Relaxed structures from a DFT study of a regular O atom near the interface of amorphous Al2O3 on SnO(001)

They can include metastable forms and reference structures, such as a clean host or a free molecule. Learned potentials proposed many of the starting structures, and made any amorphous part.

A reaction's end (Al50HO123Sn48, charge +1), relaxed in r2SCAN+rVV10:
222
Lattice="10.7281 0 0 0 10.7281 0 0 0 28.4067" pbc="T T T"
Sn 1.731 2.045 1.737
Sn 7.068 1.987 1.703
Sn 4.516 4.642 1.689
Sn 9.936 4.735 1.678
Sn 7.14 7.388 1.663
Sn 9.682 10.133 1.683
Sn 1.812 7.457 1.856
Sn 4.27 10.021 1.897
O 8.53 3.375 2.727
O 0.283 0.75 2.845
O 3.216 6.049 2.813
O 5.904 5.976 2.825
O 8.589 6.062 2.794
O 5.694 8.654 2.83
O 0.334 8.807 2.817
O 5.638 0.614 2.855
O 8.309 0.713 2.95
O 5.843 3.293 2.938
O 3.166 3.357 2.9
O 0.55 6.12 2.899
O 8.387 8.747 2.883
O 2.946 0.682 2.986
O 0.472 3.433 2.951
O 3.015 8.706 3.147
Sn 9.751 2.073 4.013
Sn 1.849 4.715 4.046
Sn 7.233 4.681 3.965
Sn 9.796 7.422 3.996
Sn 7.038 10.043 4.034
Sn 4.421 2.013 4.073
Sn 4.511 7.293 4.06
Sn 1.584 10.12 4.102
Sn 1.756 1.948 6.53
Sn 7.115 1.93 6.522
Sn 4.549 4.594 6.526
Sn 9.913 4.637 6.513
Sn 1.807 7.313 6.524
Sn 7.171 7.3 6.52
Sn 4.368 9.959 6.53
Sn 9.727 9.997 6.526
O 0.34 0.614 7.636
O 5.702 0.567 7.63
O 3.179 3.261 7.643
O 8.545 3.283 7.603
O 3.22 5.946 7.63
O 8.584 5.97 7.642
O 5.746 8.615 7.628
O 0.376 8.658 7.614
O 3.016 0.58 7.695
O 8.378 0.605 7.718
O 0.49 3.297 7.722
O 5.861 3.25 7.739
O 5.908 5.932 7.682
O 0.545 5.977 7.697
O 8.43 8.646 7.729
O 3.07 8.624 7.757
Sn 4.442 1.906 8.821
Sn 9.801 1.944 8.805
Sn 1.869 4.619 8.812
Sn 7.239 4.606 8.807
Sn 4.494 7.27 8.815
Sn 9.855 7.305 8.812
Sn 1.688 9.977 8.817
Sn 7.051 9.97 8.821
Sn 9.95 4.473 11.243
Sn 1.787 1.805 11.266
Sn 7.119 1.847 11.342
Sn 4.641 4.514 11.29
Sn 1.916 7.222 11.286
Sn 7.137 7.243 11.3
Sn 9.723 9.95 11.283
Sn 4.375 9.883 11.374
O 3.252 3.139 12.325
O 8.647 5.875 12.344
O 0.38 8.551 12.343
O 0.321 0.522 12.375
O 8.59 3.189 12.393
O 3.292 5.845 12.389
O 0.615 5.87 12.426
O 3 0.489 12.528
O 5.692 0.509 12.479
O 8.361 0.492 12.515
O 0.549 3.178 12.464
O 5.978 5.865 12.485
O 5.769 8.563 12.471
O 5.904 3.192 12.587
O 3.073 8.524 12.618
O 8.454 8.532 12.574
Sn 9.897 7.189 13.345
Sn 1.969 4.461 13.508
Sn 9.846 1.869 13.624
Sn 7.291 4.531 13.633
Sn 4.437 1.856 13.663
Sn 4.517 7.17 13.69
Sn 1.668 9.91 13.65
Sn 7.055 9.909 13.662
O 10.495 4.571 15.59
Al 10.419 6.531 15.85
O 1.527 6.264 16.028
O 3.116 8.799 16.396
Al 1.399 4.531 16.475
O 0.125 8.201 16.644
O 8.962 6.068 16.899
Al 1.902 7.722 16.913
O 2.619 3.494 17.015
Al 9.553 4.394 17.07
O 8.898 0.056 17.273
O 0.595 1.6 17.285
O 8.661 2.981 17.566
Al 9.891 9.306 17.599
Al 3.901 9.785 17.553
O 5.848 4.062 17.667
Al 9.72 1.527 17.832
Al 2.223 2.001 17.766
O 3.432 0.704 17.866
O 0.311 4.708 18.022
O 8.335 8.553 17.957
O 5.682 9.415 17.963
Al 7.354 10.228 18.157
Al 6.994 2.992 18.363
Al 8.385 6.858 18.36
O 4.417 6.69 18.477
O 1.762 7.114 18.624
O 6.729 1.252 18.698
O 6.8 6.651 18.948
Al 5.764 5.162 19.012
Al 5.571 7.918 18.963
O 3.094 9.32 19.088
O 0 9.446 19.178
Al 0.526 5.917 19.324
O 9.593 1.231 19.557
O 2.248 1.947 19.635
O 9.485 6.196 19.57
Al 3.258 6.175 19.658
Al 3.055 0.288 19.782
O 7.108 4.086 19.815
Al 1.59 8.604 19.888
O 7.689 10.124 19.955
O 1.922 5.029 20.166
O 4.584 5.15 20.424
Al 9.552 10.094 20.415
Al 6.45 0.79 20.456
O 4.59 0.595 20.648
Al 2.144 3.314 20.739
O 5.695 8.412 20.699
O 0.567 7.309 20.753
Al 9.992 2.03 21.012
O 3.009 7.351 21.023
O 1.904 10.016 21.062
Al 9.472 6.721 21.322
O 8.96 8.489 21.297
O 6.276 2.294 21.459
O 0.602 3.055 21.5
Al 7.244 9.021 21.514
Al 7.27 3.873 21.57
O 10.062 0.426 21.807
O 3.575 3.169 21.794
O 8.886 3.158 21.824
Al 4.455 7.947 21.89
Al 4.637 1.793 21.968
O 7.935 5.819 21.97
Al 1.533 6.454 22.041
O 6.886 10.691 22.105
Al 4.337 4.846 22.208
O 10.642 5.586 22.276
O 4.97 6.505 22.713
Al 2.092 9.507 22.723
Al 10.248 3.886 22.809
O 2.629 5.277 22.914
O 6.037 4.335 23.018
O 3.856 9.235 22.952
Al 6.693 6.382 23.107
O 6.909 8.246 23.081
O 1.503 7.864 23.213
Al 10.522 0.63 23.507
Al 7.4 0.629 23.612
O 4.428 1.09 23.571
H 8.804 5.38 23.827
O 1.364 10.636 23.835
O 10.589 2.368 23.867
O 8.976 0.014 24.14
O 7.354 2.274 24.213
O 9.256 4.615 24.216
Al 4.673 9.97 24.354
Al 5.883 3.365 24.676
O 4.024 3.674 24.679
Al 2.672 4.827 24.655
O 7.196 6.592 24.811
O 6.437 10.39 24.821
Al 1.465 7.467 24.923
Al 6.947 8.427 24.883
Al 3.766 1.823 25.118
O 5.155 8.385 25.223
O 1.093 4.301 25.29
O 2.899 6.449 25.4
Al 0.504 2.532 25.549
O 10.695 6.726 25.459
O 3.629 10.613 25.65
O 2.116 1.836 25.69
Al 1.697 0.008 25.82
Al 8.228 2.745 25.753
Al 10.139 5.033 25.756
O 1.412 8.927 25.809
O 5.342 2.017 25.908
O 7.008 4.024 25.934
Al 9.133 10.56 25.917
O 10.695 0.639 25.971
O 8.486 8.841 25.989
O 9.789 3.308 26.338
Al 4.321 7.218 26.293
Al 6.28 0.647 26.441
Al 7.082 5.72 26.357
O 8.003 1.093 26.528
Al 9.608 7.55 26.664
O 8.804 5.954 26.834
O 5.56 6.232 26.96
O 3.41 8.234 27.421
Al 3.866 9.983 27.452
Al 1.588 8.683 27.617
O 5.535 10.405 27.604
O 2.112 10.41 27.682
O 10.656 8.175 27.879

A reaction's end (Al50HO123Sn48, charge +1), relaxed in r2SCAN+rVV10:
222
Lattice="10.7281 0 0 0 10.7281 0 0 0 28.4067" pbc="T T T"
Sn 1.768 2.049 1.713
Sn 7.102 1.974 1.663
Sn 4.541 4.659 1.662
Sn 9.965 4.722 1.653
Sn 7.183 7.378 1.656
Sn 9.73 10.102 1.694
Sn 1.843 7.478 1.869
Sn 4.315 10.035 1.881
O 8.556 3.347 2.703
O 0.324 0.738 2.814
O 5.935 5.981 2.811
O 8.618 6.036 2.785
O 3.245 6.077 2.8
O 5.739 8.658 2.81
O 5.681 0.618 2.851
O 8.361 0.674 2.899
O 5.87 3.297 2.893
O 0.5 3.422 2.937
O 3.194 3.38 2.878
O 0.581 6.114 2.877
O 8.43 8.717 2.889
O 0.373 8.797 2.858
O 2.988 0.705 2.969
O 3.06 8.731 3.141
Sn 7.26 4.662 3.942
Sn 4.459 2.031 4.05
Sn 9.785 2.059 3.985
Sn 1.876 4.717 4.028
Sn 4.552 7.302 4.047
Sn 9.826 7.391 4.004
Sn 7.077 10.036 4.019
Sn 1.635 10.138 4.102
Sn 7.145 1.927 6.51
Sn 1.785 1.957 6.523
Sn 4.574 4.606 6.517
Sn 9.939 4.629 6.506
Sn 1.836 7.32 6.518
Sn 7.2 7.296 6.513
Sn 4.401 9.969 6.523
Sn 9.762 9.989 6.519
O 0.372 0.613 7.623
O 5.735 0.572 7.627
O 3.206 3.276 7.636
O 8.57 3.271 7.596
O 3.244 5.961 7.624
O 8.61 5.958 7.634
O 5.777 8.62 7.617
O 0.408 8.656 7.617
O 3.048 0.594 7.686
O 8.412 0.593 7.702
O 0.516 3.295 7.721
O 5.887 3.256 7.72
O 5.933 5.937 7.68
O 0.57 5.976 7.68
O 3.102 8.639 7.747
O 8.462 8.635 7.722
Sn 4.472 1.917 8.813
Sn 9.829 1.937 8.797
Sn 1.894 4.627 8.806
Sn 7.263 4.602 8.799
Sn 4.521 7.28 8.809
Sn 9.882 7.298 8.806
Sn 1.721 9.986 8.811
Sn 7.083 9.968 8.812
Sn 9.973 4.471 11.245
Sn 1.813 1.815 11.269
Sn 7.144 1.848 11.337
Sn 4.657 4.524 11.294
Sn 1.935 7.229 11.29
Sn 7.157 7.242 11.299
Sn 9.75 9.947 11.279
Sn 4.398 9.893 11.374
O 3.274 3.153 12.334
O 8.665 5.869 12.342
O 0.348 0.523 12.367
O 8.613 3.185 12.393
O 0.632 5.872 12.428
O 3.309 5.857 12.398
O 0.401 8.551 12.351
O 3.027 0.502 12.531
O 5.719 0.516 12.479
O 8.388 0.486 12.506
O 0.572 3.18 12.471
O 5.995 5.873 12.492
O 5.791 8.57 12.465
O 5.928 3.198 12.578
O 3.095 8.538 12.616
O 8.473 8.527 12.567
Sn 9.914 7.187 13.348
Sn 1.986 4.47 13.519
Sn 9.869 1.865 13.623
Sn 7.312 4.53 13.631
Sn 4.465 1.864 13.663
Sn 4.538 7.182 13.692
Sn 1.691 9.919 13.653
Sn 7.081 9.91 13.658
O 10.487 4.57 15.604
Al 10.402 6.533 15.863
O 1.509 6.268 16.052
O 3.082 8.815 16.413
Al 1.379 4.538 16.505
O 0.099 8.204 16.661
O 8.941 6.065 16.903
Al 1.878 7.729 16.936
O 2.598 3.514 17.068
Al 9.529 4.389 17.075
O 8.875 0.059 17.3
O 0.554 1.637 17.307
O 8.62 2.983 17.56
Al 9.857 9.302 17.617
Al 3.857 9.803 17.577
O 5.792 4.05 17.662
Al 2.175 2.027 17.816
O 3.372 0.718 17.91
Al 9.682 1.538 17.859
O 0.279 4.709 18.043
O 8.299 8.547 17.957
O 5.639 9.418 17.969
Al 7.319 10.225 18.161
Al 6.949 2.988 18.355
Al 8.344 6.85 18.36
O 4.36 6.684 18.484
O 1.719 7.111 18.646
O 6.687 1.246 18.688
O 6.749 6.642 18.916
Al 5.718 5.151 19.009
Al 5.524 7.911 18.955
O 3.047 9.319 19.101
O 10.692 9.447 19.197
Al 0.478 5.923 19.336
O 9.56 1.267 19.588
O 9.439 6.192 19.581
O 2.174 1.96 19.689
Al 3.216 6.169 19.679
Al 2.998 0.291 19.803
O 7.07 4.083 19.797
Al 1.551 8.594 19.908
O 7.663 10.129 19.954
O 1.855 5.047 20.235
O 4.54 5.146 20.435
Al 9.519 10.116 20.427
Al 6.404 0.797 20.452
O 4.54 0.594 20.654
O 5.664 8.402 20.69
Al 2.074 3.322 20.812
O 0.516 7.28 20.774
O 2.976 7.352 21.035
Al 9.958 2.066 21.053
O 1.861 10.019 21.069
Al 9.397 6.719 21.339
O 8.93 8.499 21.308
O 6.219 2.308 21.429
Al 7.208 9.018 21.506
O 0.534 3.114 21.597
Al 7.22 3.892 21.562
O 10.051 0.442 21.813
O 3.53 3.176 21.825
O 8.823 3.166 21.852
O 7.857 5.816 21.893
Al 4.443 7.93 21.897
Al 4.598 1.798 21.97
Al 1.492 6.431 22.043
O 6.842 10.689 22.092
Al 4.313 4.849 22.23
O 10.541 5.669 22.468
O 4.958 6.5 22.737
Al 2.093 9.517 22.718
Al 10.086 3.913 22.941
O 2.587 5.286 22.944
O 5.997 4.336 23.021
O 3.846 9.228 22.951
Al 6.706 6.348 23.126
O 6.887 8.239 23.072
O 1.502 7.871 23.193
Al 10.511 0.597 23.513
Al 7.384 0.605 23.599
O 4.373 1.076 23.566
O 10.533 2.309 23.949
O 1.355 10.614 23.85
O 7.279 2.259 24.117
O 8.962 10.698 24.119
H 10.216 6.588 24.227
O 9.133 4.381 24.393
Al 4.655 9.979 24.351
Al 5.85 3.34 24.672
O 3.98 3.657 24.673
Al 2.635 4.797 24.673
O 7.193 6.634 24.827
O 6.417 10.381 24.809
Al 1.559 7.48 24.881
Al 6.909 8.445 24.869
Al 3.731 1.81 25.117
O 10.585 6.744 25.134
O 5.125 8.382 25.219
O 1.063 4.311 25.354
O 2.89 6.422 25.431
Al 8.356 2.919 25.451
Al 0.477 2.474 25.63
O 2.097 1.814 25.731
O 3.607 10.596 25.653
Al 10.078 4.893 25.803
O 1.44 8.882 25.812
Al 1.694 10.701 25.845
O 5.298 2.018 25.893
O 6.98 4.002 25.9
Al 9.099 10.601 25.903
O 10.698 0.568 26.01
O 8.472 8.858 26.003
Al 7.087 5.685 26.312
Al 4.352 7.196 26.3
Al 6.314 0.716 26.424
O 8.014 1.174 26.405
O 9.818 3.228 26.494
Al 9.534 7.55 26.624
O 8.842 5.93 26.792
O 5.589 6.214 26.967
O 3.46 8.211 27.434
Al 3.896 9.975 27.44
Al 1.646 8.605 27.621
O 5.56 10.441 27.569
O 0.044 7.893 27.74
O 2.121 10.348 27.697

A reaction's end (Al50HO123Sn48, charge +1), relaxed in HSE06+D3(BJ):
222
Lattice="10.7281 0 0 0 10.7281 0 0 0 28.4067" pbc="T T T"
Sn 7.067 1.968 1.739
Sn 4.521 4.645 1.713
Sn 9.925 4.719 1.712
Sn 7.142 7.367 1.699
Sn 9.673 10.117 1.725
Sn 1.718 2.053 1.764
Sn 1.803 7.48 1.871
Sn 4.263 10.026 1.908
O 8.526 3.35 2.76
O 8.593 6.034 2.835
O 3.217 6.076 2.806
O 5.682 8.645 2.829
O 5.622 0.6 2.883
O 0.272 0.755 2.861
O 3.164 3.375 2.917
O 5.907 5.963 2.861
O 0.557 6.129 2.897
O 8.379 8.719 2.919
O 0.328 8.81 2.855
O 2.937 0.695 2.992
O 8.298 0.686 2.982
O 5.842 3.279 2.957
O 0.468 3.438 2.987
O 3.007 8.726 3.154
Sn 9.747 2.06 4.038
Sn 7.228 4.661 3.993
Sn 9.799 7.405 4.019
Sn 4.412 2.014 4.083
Sn 1.849 4.731 4.05
Sn 4.502 7.299 4.062
Sn 7.023 10.022 4.052
Sn 1.586 10.129 4.114
Sn 7.11 1.922 6.524
Sn 1.748 1.96 6.532
Sn 4.547 4.606 6.526
Sn 9.911 4.629 6.517
Sn 1.807 7.325 6.525
Sn 7.172 7.291 6.522
Sn 4.364 9.97 6.53
Sn 9.724 9.989 6.529
O 0.33 0.616 7.622
O 5.692 0.567 7.635
O 3.175 3.281 7.635
O 8.54 3.266 7.598
O 3.224 5.965 7.623
O 8.588 5.953 7.64
O 5.745 8.615 7.61
O 0.374 8.661 7.617
O 3.006 0.599 7.686
O 8.37 0.588 7.709
O 0.486 3.298 7.726
O 5.857 3.251 7.723
O 5.911 5.933 7.683
O 0.549 5.98 7.679
O 8.429 8.629 7.725
O 3.068 8.642 7.751
Sn 4.435 1.917 8.805
Sn 9.795 1.935 8.79
Sn 1.868 4.631 8.796
Sn 7.235 4.597 8.793
Sn 4.494 7.282 8.798
Sn 9.856 7.296 8.8
Sn 1.686 9.988 8.802
Sn 7.048 9.961 8.806
Sn 1.777 1.826 11.234
Sn 9.945 4.469 11.221
Sn 7.117 1.844 11.299
Sn 4.63 4.538 11.255
Sn 1.911 7.238 11.262
Sn 7.152 7.245 11.28
Sn 4.377 9.905 11.326
Sn 9.726 9.933 11.27
O 0.317 0.521 12.338
O 3.239 3.174 12.286
O 8.661 5.858 12.333
O 0.38 8.545 12.348
O 5.685 0.522 12.438
O 0.541 3.182 12.444
O 8.583 3.172 12.354
O 0.617 5.876 12.391
O 3.292 5.873 12.361
O 5.777 8.58 12.41
O 2.996 0.518 12.475
O 8.353 0.472 12.468
O 5.898 3.204 12.521
O 5.982 5.879 12.454
O 8.461 8.505 12.572
O 3.08 8.556 12.564
Sn 9.906 7.171 13.331
Sn 1.962 4.481 13.476
Sn 4.433 1.877 13.605
Sn 9.84 1.864 13.581
Sn 7.281 4.522 13.587
Sn 4.521 7.199 13.637
Sn 1.683 9.93 13.608
Sn 7.047 9.912 13.618
O 10.495 4.563 15.624
Al 10.415 6.523 15.856
O 1.519 6.264 16.047
O 3.105 8.794 16.423
Al 1.391 4.536 16.497
O 0.115 8.202 16.654
O 8.967 6.064 16.919
Al 1.886 7.724 16.927
O 2.594 3.467 16.991
Al 9.566 4.397 17.109
O 8.893 0.051 17.297
O 0.583 1.584 17.317
O 8.671 2.988 17.611
Al 9.887 9.302 17.619
Al 3.894 9.775 17.576
O 5.856 4.056 17.699
Al 2.211 1.99 17.774
O 3.417 0.692 17.88
Al 9.714 1.519 17.863
O 8.333 8.552 17.975
O 5.683 9.413 17.98
O 0.323 4.717 18.05
Al 7.355 10.226 18.182
Al 6.999 2.993 18.4
Al 8.391 6.859 18.375
O 4.427 6.693 18.499
O 1.766 7.121 18.64
O 6.736 1.252 18.725
Al 5.766 5.165 19.033
O 6.806 6.647 18.957
Al 5.582 7.916 18.978
O 3.098 9.322 19.111
O 10.727 9.442 19.192
Al 0.535 5.93 19.345
O 9.594 1.214 19.583
O 2.261 1.955 19.641
O 9.494 6.206 19.583
Al 3.264 6.187 19.676
Al 3.058 0.292 19.79
O 7.099 4.088 19.846
Al 1.594 8.61 19.9
O 7.69 10.12 19.973
O 1.93 5.04 20.181
O 4.58 5.152 20.431
Al 9.556 10.092 20.428
Al 6.447 0.783 20.475
O 4.59 0.605 20.656
Al 2.151 3.321 20.742
O 5.704 8.408 20.709
O 0.576 7.316 20.763
Al 9.999 2.016 21.031
O 3.017 7.356 21.037
O 1.909 10.018 21.068
Al 9.481 6.724 21.331
O 8.962 8.488 21.308
O 6.283 2.282 21.478
O 0.603 3.058 21.484
Al 7.25 9.021 21.519
Al 7.271 3.859 21.591
O 10.073 0.416 21.82
O 3.579 3.172 21.796
O 8.892 3.151 21.823
Al 4.466 7.947 21.898
Al 4.638 1.799 21.972
O 7.955 5.821 21.995
Al 1.546 6.453 22.04
O 6.879 10.684 22.111
Al 4.343 4.848 22.209
O 10.655 5.584 22.264
O 4.983 6.502 22.709
Al 2.099 9.498 22.722
Al 10.257 3.886 22.79
O 2.641 5.282 22.916
O 6.036 4.331 23.016
O 3.862 9.233 22.955
Al 6.701 6.391 23.105
O 6.909 8.249 23.081
O 1.515 7.857 23.214
Al 10.526 0.623 23.521
Al 7.387 0.635 23.609
O 4.429 1.091 23.568
O 10.603 2.367 23.842
H 8.81 5.361 23.774
O 1.366 10.625 23.828
O 8.963 0.025 24.126
O 7.347 2.276 24.209
O 9.265 4.617 24.189
Al 4.673 9.974 24.351
Al 5.878 3.364 24.671
O 4.023 3.671 24.675
Al 2.679 4.829 24.651
O 7.19 6.602 24.806
O 6.434 10.393 24.819
Al 1.478 7.463 24.92
Al 6.945 8.43 24.877
Al 3.764 1.821 25.11
O 5.157 8.395 25.225
O 1.098 4.302 25.274
O 2.909 6.446 25.401
O 10.706 6.724 25.442
Al 0.507 2.538 25.518
O 3.63 10.62 25.641
O 2.111 1.833 25.674
Al 8.223 2.746 25.739
Al 10.139 5.035 25.726
Al 1.698 0.005 25.801
O 1.427 8.924 25.799
O 10.688 0.632 25.929
O 5.339 2.024 25.901
O 7.008 4.028 25.92
Al 9.12 10.563 25.892
O 8.491 8.843 25.971
O 9.79 3.308 26.306
Al 7.085 5.724 26.341
Al 4.328 7.224 26.292
Al 6.272 0.653 26.432
O 7.997 1.096 26.518
Al 9.62 7.551 26.638
O 8.81 5.957 26.807
O 5.57 6.241 26.952
O 3.413 8.238 27.419
Al 3.86 9.988 27.442
Al 1.59 8.688 27.606
O 5.519 10.429 27.6
O 2.11 10.413 27.664
O 10.663 8.172 27.851
